Simulation summary

MgHgSe2 (magnesium mercury selenide) [C2/m] | r2SCAN+rVV10 | average volume of magnesium atoms by Bader partitioning 6.3 Å³ | average volume of mercury atoms by Bader partitioning 26.1 Å³ | average volume of selenium atoms by Bader partitioning 32.4 Å³
Rh4SnGe3 [Pm] | r2SCAN | average volume of rhodium atoms by Bader partitioning 17.2 Å³ | average volume of tin atoms by Bader partitioning 16.8 Å³ | average volume of germanium atoms by Bader partitioning 14.3 Å³
Ba3SiS5 [Pnma] | r2SCAN+rVV10 | average volume of barium atoms by Bader partitioning 26.3 Å³ | average volume of silicon atoms by Bader partitioning 5.2 Å³ | average volume of sulfur atoms by Bader partitioning 31.5 Å³
YScTeS [R3m] | r2SCAN | average volume of yttrium atoms by Bader partitioning 15.6 Å³ | average volume of scandium atoms by Bader partitioning 12.9 Å³ | average volume of tellurium atoms by Bader partitioning 36.6 Å³ | average volume of sulfur atoms by Bader partitioning 27.2 Å³